DFT results

At the r2SCAN level, the (010) surface of V2FePt3 [Cmmm] (17.0 Å film) (remark: not the ground state; doubtful) shows a DOS within ~0.2 eV of E$_F$ of 0.760 states/eV per atom, a spin polarisation near the Fermi level of 7.27 % and a largest atomic spin magnetic moment of 3.111 μ_B.
According to r2SCAN, Fe$_2$HfSi$_2$(010) surface [Pbcm] (thickness t = 3.5 Å) (remark: doubtful) has a DOS within ~0.2 eV of E$_F$ of 0.549 states/eV per atom, a spin polarisation near the Fermi level of -3.06 % and a largest atomic spin magnetic moment of 2.368 μ_B.
According to HSE06, CaMgAuIn(110) surface [Cmc2$_1$] (thickness t = 8.2 Å) (remark: doubtful) has a DOS within ~0.2 eV of E$_F$ of 0.369 states/eV per atom.
According to r²SCAN+rVV10, a sheet of TaSSe [R3m] (1 layer) has a DOS within ~0.2 eV of E$_F$ of 0.785 states/eV per atom.
According to r²SCAN+SOC, BaIrRhB$_2$(100) surface [I-4m2] (thickness t = 7.8 Å) has a DOS within ~0.2 eV of E$_F$ of 0.323 states/eV per atom.
According to HSE06, CaInF$_6$ [Fm-3m] has a DOS within ~0.2 eV of E$_F$ of 1.342 states/eV per atom.
According to PBEsol, a (110)-oriented film of InGaBi$_2$ (around 13 Å in thickness, indices relative to the ordered structure's axes) (remark: doubtful) has a DOS within ~0.2 eV of E$_F$ of 0.410 states/eV per atom.
At the PBEsol level, Zr$_3$Ir$_2$NiZnAl$_2$(010) surface [Amm2] (thickness t = 18.3 Å) shows a DOS within ~0.2 eV of E$_F$ of 0.681 states/eV per atom.
According to r²SCAN+SOC, BaPtPdIn$_2$(100) surface [P4/nmm] (thickness t = 4.7 Å) (remark: doubtful) has a DOS within ~0.2 eV of E$_F$ of 0.462 states/eV per atom.
According to SOGGA, Mo$_2$Co$_3$Si$_4$ [Imm2] has a DOS within ~0.2 eV of E$_F$ of 0.790 states/eV per atom.
At the r2SCAN level, the (001) surface of ZrCo4Ge6 [I-42m] (12.8 Å film) shows a DOS within ~0.2 eV of E$_F$ of 0.421 states/eV per atom.
At the HSE06 level, NbMo2Pt [Ama2] shows a DOS within ~0.2 eV of E$_F$ of 0.749 states/eV per atom.
At the r²SCAN+SOC level, ZrTi$_3$N$_2$(010) surface [Amm2] (thickness t = 6.9 Å) shows a DOS within ~0.2 eV of E$_F$ of 0.683 states/eV per atom.
According to PBEsol, a (100) film of Pt2Ag5 (about 9 Å thick ({310} on the underlying cubic axes), with Hg for the outermost Ag) (remark: doubtful) has a DOS within ~0.2 eV of E$_F$ of 0.448 states/eV per atom.
At the PBEsol level, InGa$_2$Te$_4$ [I-42m] shows a DOS within ~0.2 eV of E$_F$ of 0.507 states/eV per atom.
According to HSE06, Ru2Pt2NiAl5 [P4/mmm] (remark: doubtful) has a DOS within ~0.2 eV of E$_F$ of 0.226 states/eV per atom.
According to LDA, YAg8 [I4/mmm] has a DOS within ~0.2 eV of E$_F$ of 0.426 states/eV per atom.
At the HSE03 level, Mg$_3$IrAu$_2$ [P4/mmm] shows a DOS within ~0.2 eV of E$_F$ of 0.237 states/eV per atom.
At the HSE06 level, Ti$_2$Mo$_5$(0001) surface [R-3m] (thickness t = 19.1 Å) shows a DOS within ~0.2 eV of E$_F$ of 0.672 states/eV per atom.
At the mBEEF level, AgAuSn [F-43m] shows a DOS within ~0.2 eV of E$_F$ of 0.366 states/eV per atom and an avg. Fermi velocity v$_F$ of 11.23 10⁵ m/s.
According to HSE06, a (100)-oriented film of TiPt$_5$ (thickness ~10 Å, Ir replacing the outermost Pt atoms) has a DOS within ~0.2 eV of E$_F$ of 0.744 states/eV per atom.
At the SG4 level, La$_5$Pt$_2$(001) surface [C2/c] (thickness t = 7.2 Å) shows a DOS within ~0.2 eV of E$_F$ of 1.225 states/eV per atom.
At the optB88-vdW level, Ti$_5$Au$_2$Al(100) surface [I4/mmm] (thickness t = 10.0 Å) shows a DOS within ~0.2 eV of E$_F$ of 1.235 states/eV per atom.
At the r2SCAN level, Rh$_2$CuAl(110) surface [Fm-3m] (thickness t = 6.3 Å) shows a DOS within ~0.2 eV of E$_F$ of 0.849 states/eV per atom.
According to HSE06, Ba$_5$ZnIn$_2$(010) surface [Pbam] (thickness t = 21.2 Å) has a DOS within ~0.2 eV of E$_F$ of 0.611 states/eV per atom.
According to r2SCAN, CoAg$_2$Cu$_2$ [I4/mmm] has a DOS within ~0.2 eV of E$_F$ of 0.385 states/eV per atom, a spin polarisation near the Fermi level of -26.53 % and a largest atomic spin magnetic moment of 1.830 μ_B.
At the HISS level, Fe$_2$Zr$_3$Si$_4$(010) surface [C2/m] (thickness t = 7.8 Å) shows a DOS within ~0.2 eV of E$_F$ of 0.293 states/eV per atom, a spin polarisation near the Fermi level of -11.30 % and a largest atomic spin magnetic moment of 2.877 μ_B.
At the PBEsol level, Zr$_2$WSi$_2$(100) surface [P4/mbm] (thickness t = 13.3 Å) shows a DOS within ~0.2 eV of E$_F$ of 0.701 states/eV per atom.
At the vdW-DF-cx level, Ir$_2$PdNi [R-3m] shows a DOS within ~0.2 eV of E$_F$ of 1.349 states/eV per atom and an avg. Fermi velocity v$_F$ of 3.614 10⁵ m/s.
According to r2SCAN, CrCo$_5$Al$_4$(110) surface [P4/mmm] (thickness t = 8.0 Å) has a DOS within ~0.2 eV of E$_F$ of 0.543 states/eV per atom, a spin polarisation near the Fermi level of 14.55 % and a largest atomic spin magnetic moment of 2.444 μ_B.
According to AM05, the (100) surface of HfSbTe [Immm] (9.6 Å film) has a DOS within ~0.2 eV of E$_F$ of 0.281 states/eV per atom.
At the WC level, a (0001)-oriented film of Fe$_2$Al (slab thickness ca. 10 Å, Miller indices {111} referred to the underlying cubic lattice) shows a DOS within ~0.2 eV of E$_F$ of 0.520 states/eV per atom, a spin polarisation near the Fermi level of -16.86 % and a largest atomic spin magnetic moment of 2.518 μ_B.